DFT results

| crystal | space group | case | method | remark | result |
|---|---|---|---|---|---|
| Cs6AgAuO2 | P-6m2 | - | PBEsol | - | shear modulus (Hill average) 3.57 GPa; Young's modulus (Hill average) 9.49 GPa; elastic constant C11 18.44 GPa; elastic constant C12 5.56 GPa; elastic constant C13 2.45 GPa |
| ordered Cd0.2Hg0.2Zn0.6Se | Imm2 | +3% biaxial strain in the (001) plane, other dimensions held | PBEsol | - | energy relative to the unstrained cell 15.50 meV/atom; mean in-plane stress, positive in tension 3.300 GPa |
| Sr2RuS4 | I4/mmm | - | MACE-MPA-0 (machine-learned potential) | - | lowest optical phonon at the zone centre (negative if imaginary) -135.4 cm⁻¹ |
| ordered Cs0.25Rb0.25K0.5SrBi | I4mm | +1.6% biaxial strain in the (001) plane | HSE06 | - | onset of strong absorption (10 per μm) 2.084 eV; reflectance at 589 nm 29.06 %; refractive index at 589 nm 3.257; extinction coefficient at 589 nm 0.491; refractive index at 193 nm 0.987; extinction coefficient at 193 nm 1.182 |
| Li2MnCl4 | I-42m | spins up-up-down | HSE06 | - | computed band gap 5.90 eV |
| ZrTeSe4 | C2/m | - | HSE06+D3(BJ) | - | electron effective mass 0.15 electron masses |
| Nd2Co2Al | Immm | at 20 GPa | SOGGA | - | magnetic moment 1.10 μB per atom |
| HfGa2F8 | C2/m | - | HSE06 | - | computed smallest direct gap 5.412 eV; hole mass (harmonic mean over directions) 1.669 m_e |
| BePb4SSe4 | I4/m | - | r2SCAN | - | electron effective mass 0.23 electron masses |
| InAl2NAsP | Pm | - | PBEsol | - | reflectance at 589 nm 29.16 %; refractive index at 589 nm 3.307; extinction coefficient at 589 nm 0.353; refractive index at 193 nm 1.683; extinction coefficient at 193 nm 2.481 |
| Y2GdScS6 | C2/m | - | HSE06 | - | largest spin moment on one atom 6.862 μB |
| sulfur | C2/m | at 4 GPa | QSGW | - | computed smallest direct gap 1.847 eV |
| Fe3As2O8 | P-1 | -1% biaxial strain in the (001) plane | PBEsol+DMFT | - | largest lasting moment of a d shell in the paramagnet 3.868 μB; largest instantaneous moment of a d shell 3.886 μB |
| In4N2PAs | Pmm2 | - | PET-MAD-S 1.6 (machine-learned potential) | - | volume 20.7 Å³ per atom |
| Zr4P | Pm-3m | - | OFR2 | - | formation energy -0.32 eV per atom |
| MnGaNO | Pca2_1 | - | r2SCAN | not the ground state; doubtful | refractive index at 589 nm 2.261 |